Calculated properties

We ran r²SCAN+rVV10 on Pca2_1 ZrO2:Sc with 6.25% Sc on the cation sublattice and 1.56% compensating plus 1.56% uncompensated V_O on the O sublattice (stress-free, one quasi-random Zr30Sc2O62 cell, uniform polarization reversal through the tetragonal structure) and found that its mean travel of the anions relative to the cations is 0.551 Å and its effective charge of an anion over its travel is -1.97 e.

We ran ωB97X-D3(BJ) on the gas-phase insertion reaction of SiH2 with IrH(CO)4 giving Ir(SiH3)(CO)4 and found that its reaction entropy at 298 K and 1 bar is -154.2 J/(mol K) and its zero-point contribution to the reaction enthalpy is 15.2 kJ/mol.

When TaN (P-6m2) (WC-type structure, in tension along [0001], other stresses relaxed) is calculated with RPBE, the true tensile stress (at 1% tensile strain) is 7.12 GPa, the true tensile stress (at 2.5% tensile strain) is 17.2 GPa, the true tensile stress (at 5% tensile strain) is 32.4 GPa, the true tensile stress (at 7.5% tensile strain) is 45.9 GPa, the true tensile stress (at 10% tensile strain) is 57.9 GPa and the true tensile stress (at 12.5% tensile strain) is 68.4 GPa.

We ran optB88-vdW//PBE0-D3(BJ) on the gas-phase reaction SiBr3I → SiBr3 + I and found that its reaction enthalpy at 298 K is 263.5 kJ/mol.